When C10H12O2S4W (space group P-1) is calculated with HSE06, the calculated min. direct gap is 1.87 eV, the calculated energy gap including spin-orbit interaction is 1.87 eV and the calculated direct band gap with SOC is 1.87 eV. When Tl2MgVF6 (space group Fm-3m) is calculated with HSE06, the calculated min. direct gap is 2.77 eV and the calculated energy gap including spin-orbit interaction is 2.55 eV.